Calculated properties

L-LiTa3O8(001) surface
functional: r²SCAN
IP: 8.93 eV

yttrium oxytelluride (I4/mmm)
functional: r²SCAN+rVV10
density: 5.90 g/cm3
formation energy ΔEcp relative to the most competing phases: -123 meV atom⁻¹
cohesive energy: 6.66 eV/atom

AcBiAl2O6 (Pmc21)
functional: HSE06
computed bandgap energy: 5.14 eV

KSc6Zr2N9 (Cmmm)
functional: r²SCAN
mean atomic volume: 13.2 A^3/atom

Li2Sc2Zr5N8 (P3m1)
functional: r²SCAN
mean atomic volume: 11.3 A^3/atom

copper metavanadate (P21/c)
functional: HSE06
formation energy per atom: -2.03 eV/atom

SmCu2Si2(101) surface (I4/mmm)
functional: r²SCAN
γ_surf: 1.68 J/m2

OsIrSiP7 (Pc)
functional: r²SCAN, under hydrostatic pressure
bulk modulus from hydrostatic compression: 169 GPa

2H-tantalum diselenide (P63/mmc)
functional: r²SCAN+rVV10
site magnetic moment (max.): 0.40 Bohr magnetons
volume magnetization μ0M: 0.00 T
energy change from FM to the most stable non-FM ordering: -23 meV per magnetic atom

Ba4Sn3O10 (I4/mmm)
functional: a calculation of effective masses (r²SCAN on HSE06's structure, without spin-orbit coupling)
splitting between the spin-up and spin-down valence band maxima: 0.00 eV

Ba7BiCu4Ir4O24 (P1)
functional: HSE06
remark: the magnetic order is undecided
site magnetic moment (max.): 1.20 Bohr magnetons
volume magnetization μ0M: 0.02 T
energy change from FM to the most stable non-FM ordering: -3 meV per magnetic atom

BaAc2GeSe2 (P-3m1), (10-13) surface
functional: r²SCAN+rVV10
γ_surf: 0.75 J/m2

Na3VSe4 (P-421c)
functional: HSE06
computed smallest direct gap: 1.47 eV
computed E_gap with SO coupling: 1.39 eV

Hf3WMo(PO4)6 (R3)
functional: r²SCANh
site magnetic moment (max.): 1.64 Bohr magnetons
volume magnetization μ0M: 0.00 T
energy change from FM to the most stable non-FM ordering: -64 meV per magnetic atom

PZT 20/80(170) surface (Cmm2)
functional: r²SCAN
γ_surf: 0.84 J/m2

Ta2IrAl3 (R-3m)
functional: r²SCAN
majority-minus-minority spin polarisation of the current: 0.00 %
minimum plasma frequency over all directions: 3.64 eV
free-carrier plasma frequency along the direction where it is highest: 3.80 eV
resistivity–MFP product: 15.0 10⁻¹⁶ Ω m²
ρ × λ (best axis): 13.4 10⁻¹⁶ Ω m²
highest ρλ among the transport axes: 16.0 10⁻¹⁶ Ω m²

RbZr2OTeSe (P4/mmm)
functional: r²SCAN+rVV10
shear modulus of elasticity: 28 GPa
modulus of elasticity: 70 GPa

V2O5·3H2O (C2)
functional: r²SCAN+rVV10
shear modulus of elasticity: 18 GPa
modulus of elasticity: 47 GPa

CsC2As (Cmcm)
functional: r²SCAN
density: 4.01 g/cm3
formation energy ΔEcp relative to the most competing phases: 30 meV atom⁻¹
cohesive energy: 4.97 eV/atom
DOS at EF: 0.29 per eV per atom

ordered GaTe0.75S0.25(0001) surface (R3m)
functional: r²SCAN+rVV10
γ_surf: 0.12 J/m2

Zn2ZrTi3O10 (Pbcm)
functional: r²SCAN
formation energy per atom: -2.95 eV/atom

TlCuZn6Be6S14 (R3)
functional: r²SCAN
net magnetization: 0.00 μ_B/atom

ordered Mg0.8Cd0.2Te (I-4), start: r²SCAN
functional: G0W0 from r²SCAN
lowest direct QP gap from one-shot GW starting from r2SCAN: 3.82 eV
ΔEg (direct minus fundamental, G0W0 from r²SCAN): 0.00 eV

aluminum selenide(21-30) surface (P61)
functional: r²SCAN
remark: perhaps lowered by a distortion
γ_surf: 0.52 J/m2